Computed values

moly disilicide (space group I4/mmm, No. 139), self-supporting film (orientation (110), thickness 0.45 nm), 2 atomic layers, 300 K, current along [1-10] | PBEsol + non-self-consistent spin-orbit coupling on rescaled r2SCAN geometries (remark: not checked against measurements) | ballistic Landauer conductance per unit width at μ − EF = -0.2 eV 4.47 G₀/nm | ballistic Landauer conductance per unit width at μ − EF = -0.1 eV 4.37 G₀/nm | ballistic Landauer conductance per unit width at μ − EF = +0.1 eV 3.61 G₀/nm | ballistic Landauer conductance per unit width at μ − EF = +0.2 eV 3.61 G₀/nm
hydroxylated (101) surface of α-cristobalite SiO2, 4.9 OH nm⁻², all single silanols, reaction O-Zr(NMe2)3* + H → O-Zr(NMe2)2* + HNMe2 (ligand's removal by a hydrogen atom; following O-H* + Zr(NMe2)4 → O-Zr(NMe2)3* + HNMe2; the grafted Zr is bonded to one O and one OH of the surface), 1.63 nm² cell | ωB97M-V//r2SCAN+rVV10 (remark: not checked against measurements; a lower path may exist; an electron probably moves on adsorption; the surface has already gained unpaired spins) | activation barrier relative to the adsorbed state 0.03 eV
tetragonal (P42/nmc) Hf0.5Zr0.5O2:Ba with Ba at a cation-site fraction of 6.25% and compensating V_O at an O-site fraction of 3.12%, stress-free, one quasi-random Hf15Zr15Ba2O62 cell | r2SCAN+rVV10 (remark: the tetragonal cell is distorted, and is tetragonal only on average) | Bader charge of Ba (average) 1.55 e | Bader charge of Hf (average) 2.72 e | Bader charge of Zr (average) 2.69 e | Bader charge of O (average) -1.36 e
HfF4(100), reaction Hf(NMe2)3* + F* + HNMe2(g) → Hf(NMe2)4* + HF(g) at a top Hf atom (originally bonded to 6 F), 1.52 nm² cell | r2SCAN+rVV10 (remark: not checked against measurements; a state may be metastable) | reaction energy of the ligand's uptake 0.91 eV
organosilicate glass (SiCOH) with CH2 as a quarter of its bridges (modelled as Si32C16O48H32), reaction Si-C + H2O → Si-OH + H-C of one molecule with one Si-C bond, at one 1.86 Å bond picked as typical, with the attacked Si bonded to 2 O and 2 C, and the leaving C to 2 H and 2 Si at angles of 108°, 110° and 118° to the bond | r2SCAN+rVV10 (remark: the glass is a bond-switching model) | calculated electronic gap of the cell at k = 0 before the gas molecule enters 5.35 eV | calculated zone-centre energy gap of the cell before the neighbouring molecule reacts 5.35 eV | calculated Eg (Γ point, TS) 5.22 eV | calculated zone-centre energy gap of the cell at the product geometry 5.36 eV
free pair of neutral cobalt and lanthanum atoms, lowest electronic state found, classical scattering by the repulsive part of the potential, La striking Co at rest, by laboratory energy | scalar-relativistic r2SCAN (remark: not checked against measurements) | nuclear stopping cross section per target atom at a projectile energy of 336 eV 554 eV Å² | nuclear stopping cross section per target atom at a projectile energy of 1007 eV 1110 eV Å² | nuclear stopping cross section per target atom at a projectile energy of 3357 eV 2140 eV Å² | nuclear stopping cross section per target atom at a projectile energy of 10071 eV 3440 eV Å²
InGaZnO4 with an amorphous structure, O vacancy holding two H (charge +1; as two H on metals; the missing O was bonded to 1 Ga and 3 Zn; nearest metals Zn at 1.8 Å, Zn at 1.9 Å, Zn at 2.6 Å, Ga at 3.1 Å and In at 3.4 Å) | DFT-HSE06 (remark: not checked against measurements; a learned potential made the glass; the structure isn't a minimum in HSE06) | energy with respect to the mean of the two adjacent charge states (positive means this state is never stable) 2.22 eV
the reaction W(CH3)5* → W(CH3)4* + CH3* on W(110) | harmonic transition-state theory on RPBE//rev-vdW-DF2 (remark: no saddle, as the path falls straight to the products) | lg(k_fwd/s⁻¹) at 200 °C 13.0 | lg(k_fwd/s⁻¹) at 300 °C 13.0 | lg(k_fwd/s⁻¹) at 400 °C 13.0 | log₁₀(k_−1/s⁻¹), reverse step, per site with θ = 1 for each reacting adsorbate, T = 300 °C 6.1
oxygen vacancy (V_O) close to the interface between amorphous ZrO2 and amorphous Al2O3, 1.9 Å into the amorphous Al2O3 from interface 1, total charge +1, reaction: H in the O vacancy → the vacancy + H on a nearby anion | HISS + transition-state theory with a kT/h prefactor (remark: one path at one site in one model; the reactants have a lower arrangement; not checked against measurements) | log10(kf/s⁻¹) with zero-point energy correction at 125 °C -16.8 | log10(kf/s⁻¹) with zero-point energy correction at 400 °C -4.4
[NiCl2(H2O)4]+ in water, octahedral, doublet | B3LYP-D4/C-PCM with 12 explicit outer waters | mean length of the Ni–Cl bonds 2.237 Å | average Ni–OH₂ bond length 2.039 Å | no. of H-bonds donated to outer H₂O 6 | no. of H-bonds accepted from outer H₂O 2
gaseous ZnMe(iBu), name: isobutyl(methyl)zinc | B2GP-PLYP-D3(BJ)//ωB97X-D3(BJ) (remark: not checked against measurements) | adiabatic ionisation energy 8.29 eV
monoclinic HfO2(010) between W(110) electrodes with 5.6 more O per nm², Al on W's site (in the electrode's outer plane; nearest its centre are Al at 0.0 Å, O at 1.9 Å and W at 2.7 Å) in a stack | PBEsol on r2SCAN geometries (remark: atoms' shifts narrowly missed their lab check; one small model of the interface) | initial-state shift in the 1s binding energy of one oxygen atom caused by the defect centered 3.4 Å away 0.05 eV | initial-state shift in the 1s binding energy of one oxygen atom caused by the defect centered 3.7 Å away -0.03 eV
the aqueous cleavage of the Si-O bond of Si(OH)3-OAl(OH)2(H2O) (a cluster model of a silicate of Al) by F⁻, 3 further explicit waters, etchant at 1 mol/L, an alternative to the lowest path found, associative path | PBE0-D3(BJ)/SMD//B3LYP-D4 (remark: this method missed its lab check; the metal has fewer neighbors than in many solids, so may react far more easily than its film; the metal may hold too few waters; forms with a further bridge, which can be much lower, were left out) | maximum Gibbs energy rise from the reactants or any minimum to a later transition state at 25 °C 70.9 kJ mol⁻¹
hexafluorobutadiene adsorbed on Si0.5Ge0.5(100)-(2×1), with one H on each dimer atom, coverage 0.82 per nm², reacted: 1 of its C on 1 Ge, 1 of its C on 1 Si, inserted into a surface bond, and in the surface 1 Ge-Si bond opened | r2SCAN+rVV10 (remark: not checked against measurements; one random arrangement of the alloy; other products may be lower) | E_ads for reactive adsorption from the gas phase (negative if exothermic) -1.05 eV
hafnium zirconate (space group Pc, No. 7), oxygen divacancy (V_O–V_O), polar orthorhombic phase, Hf and Zr in alternate (001) planes, charge +1, spin 1/2, on the O site with 1 Hf and 2 Zr at a mean 2.11 Å and the O site with 2 Hf and 2 Zr at a mean 2.19 Å, about C1 symmetry, nucleus: Zr with 5 O at 2.03 to 2.29 Å, 3.93 Å from the atom with the most spin | DD-PBE0 on HSE06 geometries | e²qQ/h (⁹¹Zr) -34.8 MHz | spin-up minus spin-down electron count in the atom's Voronoi cell 0.154 electrons
Si(100)-(2×1), with one H on each dimer atom, band of the rock of CH3 bonded to C (mixed with the N-C stretch of CH3 bonded to N; the lower in wavenumber of 2 such; one mode per cell) at the reacting site after the step Si-H* + Hf(NEtMe)4 → Si-NEtMe* + HfH(NEtMe)3, 1.2 nm² cell | r2SCAN+rVV10 (remark: the product may have lower forms) | harmonic frequency 1017 cm^-1
intermediate in the aqueous oxidation of the Si-Si bond of Si(SiH3)2(OH)-SiH3 (a cluster model of silicon) by HO2⁻, 2 further explicit waters, etchant at 1 mol/L, multistep oxidation; at this point: adduct | ωB97M-V/SMD//B3LYP-D4 | bond order (Wiberg) of the Si–Si linkage to the departing fragment 0.72 | central Si atomic charge (IAO) 0.77 e | q_IAO(leaving Si) 0.21 e
elementary step CCHCHCCHCC* + * → CHCHC* + CCHCC* on Ru(10-15) | harmonic transition-state theory on rev-vdW-DF2 (remark: this method missed its lab check on barriers) | lg(k_fwd/s⁻¹) at 200 °C 0.6 | lg(k_fwd/s⁻¹) at 300 °C 2.8 | lg(k_fwd/s⁻¹) at 400 °C 4.4 | log₁₀(k_−1/s⁻¹), reverse step, per site with θ = 1 for each reacting adsorbate, T = 300 °C 2.8
wurtzite GaN (space group P63mc), Cd on Ga's site next to a vacancy of N, net spin 0 μB at charge +2 and 1 μB at charge +1 | HISS + one-dimensional multiphonon theory with HSE06 coupling (remark: one charge is never the lowest (negative U); other routes probably dominate; such values missed their lab check badly, and real capture can be far faster) | σp (direct multiphonon, 300 K, q = +1) 5.4e-19 cm²
In2O3 with an amorphous structure, O atom (bonded to 4 In; 2.90 Å from the defect) at interstitial H (charge +1; as a hydroxyl; nearest metals In at 2.5 Å, In at 2.6 Å, In at 2.7 Å, In at 2.8 Å and In at 3.0 Å) | DFT-r2SCAN (remark: such values missed their lab check; a learned potential made the glass) | nuclear quadrupole coupling constant C_Q of ¹⁷O 2.27 MHz | asymmetry parameter η of the electric field gradient tensor 0.66
gas-phase oxidative addition Rh(C2H4)Cp + NH3 → RhH(C2H4)(NH2)Cp | transition-state theory with Eckart tunneling on CCSD(T)//ωB97X-D3(BJ) (remark: the same calculation in ωB97M-V missed its lab check on rates; may be far slower at low pressure; its basis overbinds saddles with such heavy atoms, so the barrier is probably too low) | log10 of the high-pressure-limit rate constant (cm³ molecule⁻¹ s⁻¹) at 100 °C -16.4 | log10 of the high-pressure-limit rate constant (cm³ molecule⁻¹ s⁻¹) at 200 °C -15.8 | log10 of the high-pressure-limit rate constant (cm³ molecule⁻¹ s⁻¹) at 300 °C -15.4 | log10 of the high-pressure-limit rate constant (cm³ molecule⁻¹ s⁻¹) at 400 °C -15.0
boron nitride (space group F-43m, No. 216), B-site Ta (Ta_B), neutral, 2 unpaired electrons, 1e20 defects/cm³ | r2SCAN + T-matrix and Boltzmann transport (remark: this method missed its lab check; leaves out scattering by the defect's spin or reorientation) | LTC at 300 K with a 20 nm boundary MFP 54.6 W/mK | LTC at 300 K with a 100 nm boundary MFP 130 W/mK | LTC at 300 K with a 1000 nm boundary MFP 215 W/mK
the reaction Ta(NH3)F4* → TaF4* + NH3* on N-terminated ε-TaN(10-11) | harmonic transition-state theory on optB88-vdW//rev-vdW-DF2 (remark: the same calculation in rev-vdW-DF2 missed its lab check on barriers; the barrier may be too low, as DFT didn't follow the whole path) | lg(k_fwd/s⁻¹) at 200 °C 5.4 | lg(k_fwd/s⁻¹) at 300 °C 6.6 | lg(k_fwd/s⁻¹) at 400 °C 7.5 | log₁₀(k_−1/s⁻¹), reverse step, per site with θ = 1 for each reacting adsorbate, T = 300 °C 1.7
amorphous 1:1:4 indium-gallium-zinc oxide, Zn atom (bonded to 5 O; to 4 O without the defect; 2.74 Å from the defect) at interstitial H (charge +1; as a hydroxyl; nearest metals Zn at 2.3 Å, Zn at 2.4 Å, Zn at 2.4 Å, Zn at 2.6 Å and Zn at 2.7 Å) | DFT-r2SCAN (remark: not checked against measurements; a learned potential made the glass; includes a lasting rearrangement of the glass; without the cell's charged background, about 0.2 eV higher per unit of positive charge; with the core hole its sign may differ) | Zn 1s BE shift (initial state only) vs. mean Zn BE of the defect-free film -0.06 eV | initial-state contribution to the Zn 1s binding energy shift, referenced to the same atom with no defect present -0.05 eV